DFT results

Task: estimate the hybrid DFT (HSE06) result for Cr on Si's site in alpha-Si3N4 [P31c] (on the 6c site with 4 N neighbours at a mean 1.74 Å) (remark: this method missed its lab check on levels).
Answer: FWHM at 300 K of the luminescence from electron capture by a centre of charge 0 0.75 eV

Task: estimate the DFT (PBEsol) result for vacancies created by randomly removing Si atoms in orthorhombic TiSi (titanium silicide) [Pnma, No. 62] (c = 12.0/100 per lattice site, or 24% relative to Si sites only) (remark: the lattice partly rebuilt itself on relaxing; a cell changed shape, which a film might not allow; not fully relaxed).
Answer: atomic RMSD from ideal lattice sites 0.25 Å and largest principal strain against the perfect crystal at equal volume (in any cell, uncertain by up to 2 points) 5.7 %

Task: estimate the scalar-relativistic CCSD(T) result for an isolated pair of neutral C and Co atoms (lowest electronic state found, relative to the separate atoms) (remark: not checked against measurements).
Answer: energy relative to the separated atoms at R = 1.4 Å -2.906 eV

Task: estimate the LAK on r²SCAN geometries result for an O atom (bonded to 1 In, 1 Ga and 1 Zn; 2.82 Å from the defect) at an O vacancy (charge +2; the missing O was bonded to 2 In and 1 Ga; nearest metals In at 2.3 Å, In at 2.5 Å, Ga at 3.0 Å, In at 3.2 Å and Ga at 3.4 Å) in a-InGaZnO4 (remark: such values missed their lab check; a learned potential made the glass).
Answer: nuclear quadrupole coupling constant C_Q of ¹⁷O 5.00 MHz

Q: What does harmonic transition-state theory on optB88-vdW//rev-vdW-DF2 give for the reaction CHOH* → CH* + OH* on Si-terminated tetragonal MoSi2(112) (remark: the same calculation in rev-vdW-DF2 missed its lab check on barriers; the surface itself rearranges)?
A: The log10 k_fwd (s⁻¹) at 200 °C is 6.9, the log10 k_fwd (s⁻¹) at 300 °C is 7.9, the log10 k_fwd (s⁻¹) at 400 °C is 8.6 and the log10 of the reverse reaction rate per site in s⁻¹ at unit coverages and 300 °C is -9.9.

Q: What does rev-vdW-DF2 give for an adatom of H on free-standing monolayer antimonene (buckled honeycomb)?
A: The most stable charge state for E_F at midgap is 0.00 e.

Q: What does optB88-vdW//r²SCAN+rVV10 give for the reaction O-[C2H6ClSi]* + MoCl5 → O-MoCl4* + [C2H6ClSi]Cl at a full inhibitor layer of dichlorodimethylsilane (bound by SiMe2Cl2 + H* → SiC2H6Cl* + HCl; 3.6 per nm²) on amorphous Al2O3 surface with an OH density of 7.2 nm⁻² (1.11 nm² surface unit cell) (remark: not checked against measurements; from a constrained structure, not a true saddle; one patch of a glass that a learned potential made; the slab has a lower form)?
A: The saddle-point energy relative to the isolated reactants is 2.73 eV and the activation barrier from the adsorbed state is 3.40 eV.

Q: What does harmonic transition-state theory on r²SCAN+rVV10//rev-vdW-DF2 give for the loss of one H atom from adsorbed WO(OH)Cl2 to the W(110) surface, leaving WO2Cl2* and H* (remark: the same calculation in rev-vdW-DF2 missed its lab check on barriers)?
A: The log10 k_fwd (s⁻¹) at 200 °C is 7.7, the log10 k_fwd (s⁻¹) at 300 °C is 8.5 and the log10 k_fwd (s⁻¹) at 400 °C is 9.1.

Q: What does PBEsol on r²SCAN+rVV10 geometries give for La in place of Zr paired with a vacancy of O at the 180° domain wall on (010) in polar orthorhombic (Pca21) ZrO2 (with the tetragonal pattern reversed and the polar layers in register, which is locally Pbca, charge +1, defect at (0, 0, 0) and (-0.25, -0.25, -0.25) of the non-polar parent's cell, 3-fold O site, one defect per 54 Å² of wall) (remark: not checked against measurements; the defect changes its form as the wall passes; uncorrected for its images' field, which can attract the wall)?
A: The absolute energy difference between the two domains is 1.166 eV.

Q: What does DFT (r2SCAN) give for a Mn_Ga center in GaN (gallium nitride) (total spin moment of 2 μB in the +2 charge state and 3 μB in the +1 charge state) (remark: this method missed its lab check)?
A: The charge-state transition level (2+/+) referenced to the VBM is 0.39 eV and the charge-state transition level (2+/+) under the CBM is 1.98 eV.

Q: What does harmonic transition-state theory on RPBE//rev-vdW-DF2 give for the elementary reaction SiH* → H* + Si* on the Si-terminated (011) surface of IrSi in the b < a < c axis setting (remark: no saddle, as the path falls straight to the products)?
A: The log10 k_fwd (s⁻¹) at 200 °C is 8.9, the log10 k_fwd (s⁻¹) at 300 °C is 9.6, the log10 k_fwd (s⁻¹) at 400 °C is 10.1 and the log10 of the reverse reaction rate per site in s⁻¹ at unit coverages and 300 °C is 9.0.

Task: estimate the ωB97M-V/SMD//B3LYP-D4 result for the aqueous-phase reaction between NH2OH and GeH2(GeH3)2 forming GeH2(GeH3)(ONH2) and GeH4 (un-ionized molecules at 1 M in pure water, without explicit solvation) (remark: checked against only a few measurements).
Answer: ΔG_rxn at 25 °C 14.6 kJ mol⁻¹ and electronic energy of reaction 23.2 kJ mol⁻¹

Task: estimate the r²SCAN+rVV10 result for a free-standing (-111) film of 5 cation layers cut from monoclinic (P21/c) HfO2 (with 1 NH3 taken up on each face per 44 Å² cell) (remark: the same calculation in HSE06 missed its lab check; sensitive to the arrangement of H; the k-mesh can miss a band edge).
Answer: ionisation potential from the bulk valence band maximum averaged over the two faces 5.69 eV

Task: estimate the ωB97X-D3(BJ) result for the transition state for the gas-phase ligand-exchange reaction TiBr4 + Al(CH3)3 → Ti(CH3)Br3 + Al(CH3)2Br (singlet pathway, elementary step 2 of 2).
Answer: magnitude of the imaginary wavenumber 50 cm-1 and sum of Hirshfeld atomic charges Σq over the fragment from reactant 1 -0.13 e

Task: estimate the transition-state theory on optB88-vdW//r²SCAN+rVV10 result for MoCl5 adsorbed on a full inhibitor layer of trimethoxy(phenyl)silane (bound by SiPh(OMe)3 + H* → SiC8H11O2* + CH4O; 2.1 per nm²) on amorphous SiO2 surface with an OH density of 4.1 nm⁻² (1.45 nm² surface unit cell) (remark: not checked against measurements; one patch of a glass that a learned potential made; the slab has a lower form; with estimated vibrations).
Answer: Arrhenius E_a for molecular desorption at 400 °C 0.72 eV, log10(k_des/s⁻¹) for molecular desorption at 250 °C 9.6, log10(k_des/s⁻¹) for molecular desorption at 400 °C 11.2 and log10(k_des/s⁻¹) for molecular desorption at 550 °C 12.1

Q: What does harmonic transition-state theory on RPBE//rev-vdW-DF2 give for loss of hydrogen to the surface, cyclo[CCHCHCHCHCH]* → cyclo[CCCHCHCHCH]* + H*, on Si-terminated C54-TiSi2(111)?
A: The log10 k_fwd (s⁻¹) at 200 °C is 0.7, the log10 k_fwd (s⁻¹) at 300 °C is 2.8, the log10 k_fwd (s⁻¹) at 400 °C is 4.3 and the log10 of the reverse reaction rate per site in s⁻¹ at unit coverages and 300 °C is 2.8.